tetragonal BaPbTaNbO6 [I4/mmm] by LDA → density of states within about 0.4 eV of the Fermi level 0.317 states/eV per atom
orthorhombic perovskite KNbO3, rhenium on the niobium site (Re_{Nb}), 1 out of 6 by PET-OMat-S (machine-learned potential) → substitution energy 4.2 eV
monoclinic CsBiN [C2/m] by r²SCAN+SOC → formation energy -0.3 eV per atom
tetragonal La2Pt3AgSn4 [P-4m2], bismuth on the tin site (Bi_{Sn}) (site 2 of 3), 1 out of 16 by r2SCAN → density of states within about 0.4 eV of the Fermi level 0.437 states/eV per atom
rhombohedral Ru5Ni(10-10) slab [R32], 5.3-Å-thick slab by r2SCAN → surface energy 3.3 J/m²
tetragonal Y3CuZn2(101) slab [P4/mmm], 6.6-Å-thick slab by PBEsol → density of states within about 0.2 eV of the Fermi level 1.075 states/eV per atom
In3GaSe4 [Cm], sheet, 1 layer by HISS+SOC → computed band gap 2.7 eV
orthorhombic ordered Cd0.5Zn0.5O [Pna21], silver on the cadmium site (Ag_{Cd}), 1 out of 8 by r2SCAN → computed gap between filled and empty levels 0.113 eV
rhombohedral Ti2TaMo2 [R-3m], neutral molybdenum antisite on the tantalum site (Mo_{Ta}), vs. pure elements, 35 atoms/cell by BEEF-vdW (remark: doubtful: it includes the strain energy of another functional's geometry) → formation energy 0.1 eV
NbWS3Se, neutral selenium antisite on the sulfur site (Se_{S}) (site 2 of 3) in a sheet, calculated in a cell of 36 atoms by rev-vdW-DF2 → density of states within about 0.4 eV of the Fermi level 0.434 states/eV per atom
hexagonal LuLi4Ag [P6/mmm] by PBEsol → density of states within about 0.4 eV of the Fermi level 0.601 states/eV per atom, shear modulus (Hill average) 10.91 GPa, Young's modulus (Hill average) 29.27 GPa, highest zone-centre vibration of the computed cell 397.4 cm⁻¹, Poisson's ratio (Hill average) 0.342
Sc4Al3N7 [R3m] by SevenNet-0 (machine-learned potential) → formation energy -1.6 eV per atom